r2SCAN predicts that the (100) surface of MgPb4Se5 (space group C2/m) (18.3 Å film) has a CBM depth below vacuum of 3.4 eV.
When AlN (wurtzite, P63mc) is measured, the electron affinity is 1.9 eV (298 K). LDA predicts that the AlN (110) surface (space group No. 136) (film 13.1 angstroms in thickness) has a CBM depth below vacuum of 3.6 eV.
PBEsol predicts that the Li2RaSiS4 (100) surface (space group No. 121) (film 13.2 angstroms in thickness) has a CBM depth below vacuum of 3.2 eV.
BLYP gives a sheet of Bi2Se2Te (remark: doubtful) a CBM depth below vacuum of 4.1 eV.
r²SCAN+D3(BJ) predicts that the MgBe2Zn2S5 (11-20) surface (space group No. 160) (film 7.3 angstroms in thickness) has a CBM depth below vacuum of 2.9 eV.
WC gives the KAsF6 (010) surface (space group No. 12) (film 11.5 angstroms in thickness) a CBM depth below vacuum of 3.6 eV.
HSE06 gives the ordered CsCl0.75Br0.25 (100) surface (space group No. 139) (film 7.0 angstroms in thickness) a CBM depth below vacuum of 0.9 eV.
r2SCAN gives the CsCaSbBr6 (11-20) surface (space group No. 149) (film 11.0 angstroms in thickness) a CBM depth below vacuum of 3.8 eV.
r2SCAN gives the Ga2Al3PAs4 (11-20) surface (space group No. 160) (film 4.0 angstroms in thickness) a CBM depth below vacuum of 3.6 eV.
HSE06 predicts that the CsLiTiF6 (11-20) surface (space group No. 149) (film 10.6 angstroms in thickness) has a CBM depth below vacuum of 3.6 eV.
PBEsol gives the BaSrSeTe (11-20) surface (space group No. 160) (film 7.0 angstroms in thickness) a CBM depth below vacuum of 2.6 eV.
HSE12s predicts that the MgCuP (11-20) surface (space group No. 186) (film 7.9 angstroms in thickness) has a CBM depth below vacuum of 2.8 eV.
r2SCAN predicts that the PbSnTe2 (11-20) surface (space group No. 160) (film 6.6 angstroms in thickness) has a CBM depth below vacuum of 3.9 eV.
PBEsol gives the NaErCl4 (001) surface (space group No. 13) (film 10.2 angstroms in thickness) a CBM depth below vacuum of 7.1 eV.
r2SCAN predicts that the YWN3 (010) surface (space group No. 26) (film 5.9 angstroms in thickness) has a CBM depth below vacuum of 3.7 eV.
Experimentally, CuInS2 (chalcopyrite, I-42d) has an electron affinity of 4.04 eV. r2SCAN gives the (11-20) surface of CuInS2 (space group R3m) (9.7 Å film) a CBM depth below vacuum of 4.5 eV.
TM predicts that a two-dimensional crystal of MnPtSe4 (space group No. 12) (number of layers: 2) (remark: not the ground state) has a CBM depth below vacuum of 5.1 eV.
HSE12 gives a two-dimensional crystal of Nb3TeCl7 (remark: doubtful) a CBM depth below vacuum of 4.2 eV.
HSE06 predicts that the Ag2AlBO4 (100) surface (space group No. 82) (film 7.2 angstroms in thickness) has a CBM depth below vacuum of 3.6 eV.
BLYP gives the Al2Se3 (110) surface (space group No. 44) (film 7.3 angstroms in thickness) a CBM depth below vacuum of 3.4 eV.
SOGGA gives the Tl2Cu2SnSe4 (110) surface (space group No. 42) (film 12.0 angstroms in thickness) a CBM depth below vacuum of 4.5 eV.
Experiment gives HfO2 (phase not stated) an electron affinity of 2.7 eV. r²SCAN+rVV10 gives the cotunnite HfO2 (010) surface (space group No. 62) (film 4.9 angstroms in thickness) a CBM depth below vacuum of 2.7 eV.
HSE06 gives the Tl2S2Te (110) surface (space group No. 36) (film 5.9 angstroms in thickness) a CBM depth below vacuum of 2.6 eV.
LDA predicts that the CdZn3S3Se (010) surface (space group No. 8) (film 5.9 angstroms in thickness) has a CBM depth below vacuum of 4.1 eV.